When As1 Na1 Te2 in No. 166 is calculated with r²SCAN, the enthalpy of formation is -0.4 eV atom⁻¹.
We ran r²SCAN on Y4OsBr4 in C2/c and found that its total magnetic moment per atom is 0.0 μB/atom.
We ran r²SCAN on the Mg-Au-Bi compound MgAuBi in No. 216 and found that its calculated band gap is 0.0 eV.
We ran r²SCAN on As1 Cs1 Mo1 O6 in No. 70 and found that its enthalpy of formation is -1.9 eV atom⁻¹.
When Tl₅TaO₅ (thallium tantalum oxide) in No. 36 is calculated with r²SCAN, the electron density-of-states effective mass is 0.91 m0, the lightest principal electron mass is 0.81 m0, the electron effective mass in the heaviest direction is 1.03 m0, the energy of the next band above the CBM at the same k-point, relative to the CBM is 0.63 eV, the hole density-of-states effective mass is 1.18 m0 and the minimum eigenvalue of the hole effective-mass tensor is 0.88 m0.
We ran HSE on Bi2 I1 In1 Se4 in No. 160 and found that its calculated band gap is 1.4 eV.
When Cs₂PtH₆ (cesium platinum hydride) in No. 225 is calculated with r2SCAN+rVV10, the enthalpy of formation is -0.5 eV atom⁻¹.
When TlLa₅Te₈ (thallium lanthanum telluride) in No. 82 is calculated with r²SCAN, the calculated density is 6.80 g/cc, the energy relative to competing phases is 7 meV per atom and the cohesive energy of the solid is 4.58 eV atom⁻¹.
When ZrIn2 in I41/amd is calculated with r²SCAN, the calculated density is 8.02 g/cc, the energy relative to competing phases is -13 meV per atom, the cohesive energy of the solid is 3.90 eV atom⁻¹ and the DOS at EF is 0.32 per eV per atom.
We ran r²SCAN on Li2MnWO6 in R3 and found that its enthalpy of formation is -2.2 eV atom⁻¹.
We ran HSE on Cl1 Sb1 Te1 in No. 62 and found that its calculated smallest direct band-gap energy Eg,dir is 1.67 eV.
We ran r²SCAN on the Na-Li-Au compound NaLi₂Au in No. 225 and found that its enthalpy of formation is -0.3 eV atom⁻¹.
When RbLa2CuTe4 in Cmcm is calculated with HSE, the calculated band gap is 1.4 eV.
When Ba1 Cu1 Sb1 Te3 in No. 31 is calculated with HSE, the calculated band gap is 1.1 eV.
We ran r2SCAN+D4 on LiCuWSe4 in I222 and found that its enthalpy of formation is -0.6 eV atom⁻¹.
We ran r²SCAN on Ba3 I3 Sb1 in No. 47 and found that its ε∞ (r2SCAN) is 4.60.
We ran r2SCAN+D4 on Mo1 S2 Se2 W1 in No. 187 and found that its enthalpy of formation is -0.8 eV atom⁻¹.
We ran HSE on Ba1 N6 in No. 97 and found that its calculated band gap is 5.2 eV.
We ran r²SCAN on Fe₃GaH (iron gallium hydride) in No. 221 and found that its calculated density is 7.80 g/cc, its energy relative to competing phases is 23 meV per atom, its cohesive energy of the solid is 3.92 eV atom⁻¹ and its DOS at EF is 0.37 per eV per atom.
We ran r2SCAN, of the electrons alone, at long wavelengths on AgBiO₂ (silver bismuth oxide) in No. 11 and found that its refractive index n is 2.392 and its birefringence δ is 0.252.
We ran r2SCAN+rVV10 on SnAsPS in Pmn21 and found that its highest hole effective mass in any crystal direction is 1.75 m0, its vertical energy spacing from the valence band edge to the next band below is 0.59 eV, its minimum energy separation to the next conduction band for states near the CBM is 0.48 eV, its minimum VB1–VB2 splitting over states near the VBM is 0.21 eV, its lightest in-plane electron effective mass is 0.25 m0 and its in-plane electron effective mass anisotropy ratio (max/min) is 1.5.
We ran HSE on 2H-MoSe₂ and found that its calculated smallest direct band-gap energy Eg,dir is 1.78 eV. Measurements on it find a smallest direct gap of 1.69 eV (2H, single crystal, 77 K, A exciton series limit, E perpendicular to c, exciton absorption series).
When TeIBr in P21 is calculated with r2SCAN+D4, the total magnetic moment per atom is 0.0 μB/atom.
When B2 Mg1 O4 in No. 15 (gap: HSE06, wavelength: 157, thickness: 500) is calculated with r2SCAN with independent particles and HSE06's gap, where absorption reaches 1 per μm (remark: by direct transitions alone, 0.31 eV above the indirect gap), the photon energy at α = 1 × 10⁴ cm⁻¹ is 9.06 eV.
We ran r²SCAN on B1 Cl1 Se3 Tl4 in No. 160 and found that its enthalpy of formation is -0.5 eV atom⁻¹.
We ran r²SCAN on WO₃ (tungsten oxide) in No. 129 and found that its enthalpy of formation is -2.3 eV atom⁻¹. In the lab, WO3 (P21/c) shows a formation enthalpy of -200.84 kcal/mol (298 K, yellow form).
We ran HSE on Rb₂LiLaF₆ (rubidium lithium lanthanum fluoride) in No. 225 and found that its calculated band gap is 8.7 eV.
When AcTe₃ (actinium telluride) in No. 63 is calculated with r2SCAN+rVV10, the V/N is 34 Å³/atom.
When B1 F4 Li1 in No. 63 is calculated with a learned potential, harmonic, on a structure that the potential relaxed and DFT didn't, the MLIP-predicted lowest ω_opt(Γ) (< 0 if imaginary) is 105 cm-1, the ML-potential frequency of the top Gamma-point phonon excluding the LO shift is 1198 cm-1, the minimum phonon frequency over cell-doubling q-points with a machine-learned interatomic potential (negative values denote imaginary frequencies) is 72 cm-1, the imaginary soft-mode frequency from an ML potential (most negative value, 0 if none) is 0 cm-1, the MLIP maximum phonon frequency is 1233 cm-1 and the average phonon frequency from a machine-learning interatomic potential is 454 cm-1.
We ran r2SCAN+rVV10 on HgZnTe₂ (mercury zinc telluride) in No. 115 and found that its enthalpy of formation is -0.3 eV atom⁻¹.
We ran r²SCAN on the Ca-Cd compound CaCd₂ in No. 74 and found that its calculated density is 5.62 g/cc, its energy relative to competing phases is -41 meV per atom, its cohesive energy of the solid is 1.78 eV atom⁻¹ and its DOS at EF is 0.55 per eV per atom.
When BaCa₃Zr₄O₁₂ (barium calcium zirconium oxide) in No. 146 is calculated with r²SCAN (remark: without LO-TO splitting), the top zone-centre optical mode is 743 cm-1.